First-principles data

Compound & Symmetry & Case & Method & Remark & Average electron effective mass [m_0] & observed \\
\hline
BeZn2S3 & P3m1 & +3% (10-10) biaxial strain & PBEsol & - & 0.21 & - \\
CaGeN2 & R-3m & - & GLLB-SC & - & 0.38 & - \\
LiI & Fm-3m & +1.5% biaxial strain in the (001) plane & LDA & - & 0.58 & - \\
w-AlN & - & (0001)-plane biaxial strain: +2%, cell clamped out of plane & PBE & - & 0.28 & - \\
zinc-blende CdTe & - & +2.4% (001) biaxial strain & r2SCAN & - & 0.09 & unstrained CdTe (zincblende, F-43m): electron mass = 0.11 m_e (300 K) \\
zinc-blende AlP & F-43m & under 2 GPa & rSCAN & - & 0.32 & - \\
RbLi3I4 & Pm-3m & - & r2SCAN & - & 0.34 & - \\
MgIn2GeN4 & I-4 & - & vdW-DF-cx & - & 0.10 & - \\
Al2PSb & P-4m2 & ε_[001] = +0.75%, uniaxial & PBE+D3 & doubtful & 0.21 & - \\
NaNCO & R3m & - & PBEsol & - & 0.65 & - \\
rock-salt BaS & Fm-3m & +0.5% (001) biaxial strain & PBE+D3 & doubtful & 0.41 & - \\
B1 SrS & - & - & LAK & - & 0.44 & - \\